DFT results

DFT (r2SCAN) predicts that near-interface oxygen vacancy in a-Al2O3/a-SiO2 (0.1 Å into the amorphous SiO2 from interface 2, at a site bonded to 1 Al + 1 Si) (remark: one site in one model; a nearby site is lower; a lower state of another sort isn't counted; includes a wider rearrangement of the stack; not converged with the cell's size; the same calculation in HSE06 missed its lab check) has a transition level above valence band of amorphous Al2O3 (+2/0) of 0.92 eV.